A Ga atom (bonded to 4 O; 2.74 Å from the defect) at interstitial H (charge +1; as a hydroxyl; nearest metals Ga at 2.4 Å, Ga at 2.5 Å, Ga at 2.7 Å, Ga at 3.1 Å and Ga at 3.4 Å) in amorphous Ga-Zn oxide (Ga:Zn = 5:1) was studied in r2SCAN (remark: not checked against measurements; a learned potential made the glass; includes a lasting rearrangement of the glass; without the cell's charged background, about 0.2 eV higher per unit of positive charge; with the core hole its sign may differ), where its initial-state contribution to the Ga 1s binding energy shift from the average over Ga atoms in the defect-free film equals 0.37 eV and its initial-state chemical shift of the Ga 1s XPS binding energy from the same atom's defect-free value equals -0.14 eV.